Computed values

- PbSnMgSe3 (Imm2): GGA-PBEsol ΔEf -0.7 eV/atom
- pyrochlore Ca2Ta2O7: SCAN ΔEf -3.3 eV/atom
- Ag2MnSiS4 (I-42m), spins up-up-down: HSE largest single-site spin moment (m_max) 4.255 μ_B, energy relative to the ferromagnetically initialized state -2.785 meV per Mn atom
- Ni2Al3 (I4/mmm): MACE-MPA-0 (machine-learned potential) ΔEf -0.5 eV/atom [experiment: Ni2Al3 (P-3m1): formation enthalpy = -67.5 kcal/mol (298 K)]
- Cd2ZnS2Se (P3m1), at 1.5 GPa: GGA-PBEsol calculated lowest direct band-gap energy E_dir 0.619 eV
- CsAgO2 (Cmcm): r²SCAN ΔEf -0.8 eV/atom
- Ta2Mo5Co (Pmmm): r2SCAN+rVV10 (remark: doubtful: it includes the strain energy of another functional's geometry) ΔEf -0.1 eV/atom
- MnFePtNi5 (P4/mmm): GGA-PBEsol D(E) averaged from about 0.2 eV below to about 0.2 eV above EF 0.793 states/eV per atom, near-EF spin polarization -33.37 %, largest single-site spin moment (m_max) 3.271 μ_B
- Ta2MoO8 (Cmm2): SCAN ΔEf -2.7 eV/atom
- CsCl-type CoFe: DFT-LDA net magnetic moment μ 2.1 μ_B/atom [experiment: saturation moment per atom = 2.5 μB (0 K)]
- cubic perovskite LaCuO3, at 16 GPa: PBEsol+DMFT largest persistent d-electron local moment in the paramagnet 0.083 μ_B, max. d-shell μ_inst 0.945 μ_B, quasiparticle mass enhancement 1.282
- C2H12Ga2N2 (P21/c), at 2 GPa: HSE06+D3 maximum first-shell bond length around nitrogen 1.020 Å, relative change in volume ΔV/V0 -13.00 %
- GaAl3P3As (R3m): GGA-PBEsol directionally averaged hole effective mass (harmonic mean) 0.283 mₑ, polycrystalline shear modulus in the Voigt-Reuss-Hill approximation 45.46 GPa, aggregate Young's modulus Y (VRH) 115.2 GPa, single-crystal elastic constant C11 151.6 GPa, single-crystal elastic constant C12 52.38 GPa
- IrSb (P63mc): RPA@r2SCAN ΔE (vs. P63/mmc phase) 553.9 meV per atom